Calculated properties

- interstitial O at the coincidence interface of tetragonal MoSi2(110) with Ti(0001), one solute atom per 0.71 nm², matched at 4:9 surface cells, rotated by 0.1°, Ti strained by 2.8% and 2.5%: DFT-PBEsol (remark: not checked against measurements; an idealized interface, with no sites tried inside the Ti) E_seg,min (bulk interstitial reference in MoSi2, negative = bound) -5.67 eV
- interstitial C at the coincidence interface of tetragonal MoSi2(110) with Ru(0001), most stable interstitial site, one solute atom per 1.24 nm², matched at 7:19 surface cells, rotated by 4.2°, Ru strained by 1.6% and 1.3%: DFT (r2SCAN) (remark: not checked against measurements; an idealized interface, with no sites tried inside the Ru) segregation energy relative to an interstitial site in bulk MoSi2 (negative = favourable) -3.63 eV
- interstitial H at the metastable form of the coincidence interface of tetragonal MoSi2(110) with O-terminated α-quartz SiO2(0001), one solute atom per 1.59 nm², matched at 9:7 surface cells, rotated by 19°, SiO2 strained by 4.4% and 4%: RPBE (remark: not checked against measurements; an idealized interface, with no sites tried inside the SiO2; the partner has distorted; the clean interface may be only metastable) E_seg,min (bulk interstitial reference in MoSi2, negative = bound) -1.71 eV
- interstitial O at the coincidence interface of tetragonal MoSi2(110) with TiN(001), most stable interstitial site, one solute atom per 1.06 nm², matched at 6:12 surface cells, rotated by 1.7°, TiN strained by 2.7% and -3.8%: DFT (r2SCAN) (remark: not checked against measurements; an idealized interface, with no sites tried inside the TiN) segregation energy relative to an interstitial site in bulk MoSi2 (negative = favourable) -3.59 eV
- interstitial C at the coincidence interface of tetragonal MoSi2(110) with bcc Ta(110), one solute atom per 1.06 nm², matched at 3:7 surface cells, rotated by 24.7°, Ta strained by 1.4% and -3.1%: DFT (r2SCAN) (remark: not checked against measurements; an idealized interface, with no sites tried inside the Ta) E_seg,min (bulk interstitial reference in MoSi2, negative = bound) -5.03 eV
- interstitial C at the coincidence interface of tetragonal MoSi2(110) with Si-terminated 3C-SiC(111), most stable interstitial site, one solute atom per 0.71 nm², matched at 4:9 surface cells, rotated by 0.1°, SiC strained by -2% and -2.3%: DFT (r2SCAN) (remark: not checked against measurements; an idealized interface, with no sites tried inside the SiC) segregation energy relative to an interstitial site in bulk MoSi2 (negative = favourable) -4.80 eV
- interstitial H at the coincidence interface of tetragonal MoSi2(110) with β-Si3N4(0001), most stable interstitial site, one solute atom per 0.53 nm², matched at 3:1 surface cells, rotated by 29.9°, Si3N4 strained by 3.1% and 2.8%: DFT (r2SCAN) (remark: not checked against measurements; an idealized interface, with no sites tried inside the Si3N4) segregation energy relative to an interstitial site in bulk MoSi2 (negative = favourable) -1.61 eV
- interstitial O at the coincidence interface of tetragonal MoSi2(110) with N-terminated WC-type TaN(0001), most stable interstitial site, one solute atom per 0.71 nm², matched at 4:9 surface cells, rotated by 0.1°, TaN strained by 2.8% and 2.5%: DFT (r2SCAN) (remark: not checked against measurements; an idealized interface, with no sites tried inside the TaN) segregation energy relative to an interstitial site in bulk MoSi2 (negative = favourable) -4.29 eV
- interstitial F at the (211) twin boundary in C11b MoSi2, one solute atom per 0.85 nm²: DFT-PBEsol (remark: not checked against measurements) E_seg,min (bulk interstitial reference in MoSi2, negative = bound) -3.12 eV
- interstitial N at the coincidence interface of tetragonal MoSi2(110) with N-terminated wurtzite AlN(000-1), one solute atom per 0.71 nm², matched at 4:9 surface cells, rotated by 0.1°, AlN strained by -2.8% and -3.1%: DFT (r2SCAN) (remark: not checked against measurements; an idealized interface, with no sites tried inside the AlN) E_seg,min (bulk interstitial reference in MoSi2, negative = bound) -3.91 eV
- interstitial B at the coincidence interface of tetragonal MoSi2(110) with two sheets of graphene, one solute atom per 0.71 nm², matched at 4:13 surface cells, rotated by 13.9°, graphene strained by 2.1% and 1.8%: rev-vdW-DF2 (remark: not checked against measurements; an idealized interface, with no sites tried inside the graphene) E_seg,min (bulk interstitial reference in MoSi2, negative = bound) -1.79 eV